Simulation summary

According to DFT (r2SCAN), LiCa₂Ga₃ (space group Cm, no. 8) has an average volume per atom of 21.7 Å³/atom. At the r2SCAN with the coupling to phonons level, Zr2BN (space group Cmcm) shows a γ (r2SCAN, with SOC correction if any) of 4.45 mJ/(mol K²). According to r2SCAN+rVV10, HoAu₃Al₇ (space group R3̄c, no. 167) has a minimum plasma frequency over all directions of 2.14 eV, a highest Drude plasma frequency along any direction of 4.11 eV, a Drude plasma frequency for E ∥ a of 4.11 eV, an ω_p (E ∥ b) of 4.11 eV, an intraband plasma frequency for c-axis polarisation of 2.14 eV and a √⟨v_F²⟩ of 7.02 10⁵ m/s. At the r2SCAN+rVV10 level, hexagonal Y₂O₂S (space group P3̄m1, no. 164) shows a κ_L along the highest-κ direction at 300 K (r2SCAN, BTE) of 19.48 W/m·K. According to DFT (r2SCAN), NaTa₃O₈ (space group Ibam, no. 72) has a bulk modulus B_0 of 216 GPa. According to r2SCAN+rVV10, Mg2CdSe3 (space group Cc) has a net magnetic moment μ of 0.00 Bohr magnetons per atom. At the the Boltzmann equation for a metal (r2SCAN, scaled by Ziman's formula, with PBEsol's spin-orbit correction) level, CrB-type TaB shows an electron-phonon resistivity at 77 K in the Ziman approximation of 1.11 μΩ·cm. According to r2SCAN+U, Ba₂MnTiO₅ (space group Ima2, no. 46) has a formation enthalpy of -2.96 eV/atom. At the r2SCAN+DMFT at 600 K with U = 6 eV, J = 1.15 eV and a fixed double counting level, Nb₂MnFe₃ (space group P6₃/mmc, no. 194) (u: 6.0, j: 1.15, double counting: fixed, bands: r2scan, kelvin: 600) shows a resistivity change with the assumed scattering rate scaled by 0.1 of 5 %, a thermoelectric power factor S²σ of the paramagnetic phase at 600 K from DMFT of 0.6 μW/(cm K²) and a paramagnetic DMFT electronic thermal conductivity at 600 K of 13.5 W/m·K. At the Boltzmann equation in r2SCAN+rVV10 level, Sc₂TeS₂ (space group Immm, no. 71) shows a proportion of κ_lat due to interband phonon tunnelling at 300 K (r2SCAN with vdW interactions) of 2.34 %, a κ_ph anisotropy ratio (max/min, 300 K, r2SCAN-BTE) of 1.72, a lowest principal lattice thermal conductivity at 300 K from the phonon Boltzmann equation with r2SCAN force constants of 4.66 W/m·K, a r2SCAN+vdW average phonon linewidth-to-frequency ratio at 300 K of 3.3 % and a BTE-calculated mean phonon thermal conductivity κ_ph at 300 K using the r²SCAN functional of 6.68 W/m·K. According to DFT (r2SCAN), Hf3Ni3Sb4 (space group I-43d) has a max. k_t² of 2.5 %, a piezoelectric charge coefficient d_33 along the direction of its maximum of 11.3 pC/N, a highest longitudinal piezoelectric stress constant of 1.48 C/m², a maximum effective transverse piezoelectric coefficient e31,f of 1.54 C/m², a maximum piezoelectric voltage constant g_33 of 27.3 mV m/N and a (e31,f²/ε)_max of 5.9 GPa. According to r2SCAN+D4, Ta₂Te₃ (space group C2/m, no. 12) has a density of 9.22 g/cm^3, a decomposition energy ΔE_d (compound minus competing phases) of -22 meV atom⁻¹ and a total density of states (TDOS) at E_F of 0.32 per eV per atom. At the Boltzmann transport at a constant relaxation time (r2SCAN's bands fitted to HSE06's, with spin-orbit coupling) level, Na3BP2 (space group P21/c) (temperature: 600, bands: hse06, doping: 19) shows a thermoelectric power from the band structure alone for 10¹⁹ electrons/cm³ at 600 K of -447 uV/K, an electron conductivity effective mass at 600 K and a carrier concentration of 10¹⁹ cm⁻³ of 1.31 m_0, a N_v*K* for 10¹⁹ electrons/cm³ at T = 600 K of 1.4, a (S²σ)_max for electron doping (CRTA, τ = 10 fs, T = 600 K) of 16.2 μW/(cm K²), a doping-optimised n-type power factor along the most favourable axis at 600 K for a 10 fs scattering time of 20.9 μW/(cm K²) and a ratio of the maximum n-type power factor along the best axis to the worst-axis power factor at the same carrier concentration and 600 K of 1.6. At the r2SCAN+rVV10 level, SnNbSe₂ (space group P6̄m2, no. 187) shows an average volume per atom of 23.4 Å³/atom. At the hybrid DFT (HSE06) level, B1 PbTe shows a calculated band gap of 1.18 eV. Measurements on it find a band gap of 0.29 eV (NaCl type, at L). At the r2SCANh level, Bi₄O₇ (space group P1̄, no. 2) shows a net magnetic moment μ of 0.00 Bohr magnetons per atom. At the derived from Eliashberg theory (on r2SCAN's linear response, with PBEsol's spin-orbit correction) level, Y₃HgSe₂ (space group Immm, no. 71) shows a thermodynamic critical magnetic field at 0 K of 0 mT. According to r2SCAN+rVV10, BeCdSn₂Sb₄ (space group I4̄2m, no. 121) has a formation enthalpy of -0.03 eV/atom. At the r2SCAN+rVV10 level, WNi₈ (space group I4/mmm, no. 139) shows a maximum local magnetic moment of 0.32 μ_B, a magnetisation μ_0M of 0.19 T, a spin polarization ratio at the Fermi energy (absolute value) of 53 % and a FM stabilisation energy against the most favourable competing order of 7 meV per magnetic atom. According to Boltzmann equation in r2SCAN+U, CoSn(PO₄)₂ (space group P2₁/m, no. 11) has a coherence fraction κ_C/κ_L at 300 K (r2SCAN+U, BTE) of 4.32 % and a r2SCAN+U BTE mode-averaged phonon linewidth normalized by frequency at 300 K of 1.60 %. At the DFT (r2SCAN) level, an AgZnInSe₃(010) slab (space group Cm, no. 8) shows a surface energy of 0.34 J m⁻². At the r2SCAN, with independent particles level, Ta2Mo (space group I4/mmm) shows an optical constant k of the film at 193 nm of 3.25, a n_film(193 nm) of 1.35 and a thickness for OD 3 at 193 nm of 33 nm. According to DFT (r2SCAN), Li₃BiO₄ (space group P2/c, no. 13) has an elastic shear modulus of 49 GPa and a Young's modulus of elasticity of 123 GPa. According to Boltzmann equation in r2SCAN+rVV10, with Se's mass set to 127.6, Ga₄GeSb₂Se (space group I4̄2m, no. 121) (temperature: 300, mass of: Se, mass: 127.6) has an average lattice thermal conductivity at 300 K (BTE, r2SCAN) with the atomic mass of one element changed of 10.93 W/m·K, a largest eigenvalue of κ_lat (r2SCAN, phonon BTE, T = 300 K, one element's mass altered) of 10.98 W/m·K, a lattice thermal conductivity along the least conductive direction at 300 K (BTE, r2SCAN, one element's atomic mass modified) of 10.83 W/m·K, a κ_L,max/κ_L,min at 300 K (r²SCAN, BTE, mass of one element modified) of 1.01, an isotopically pure average lattice thermal conductivity at 300 K (r2SCAN, BTE, one element's mass changed) of 11.10 W/m·K and a mean relative phonon linewidth at 300 K (BTE, r2SCAN, one element's mass changed) of 0.99 %.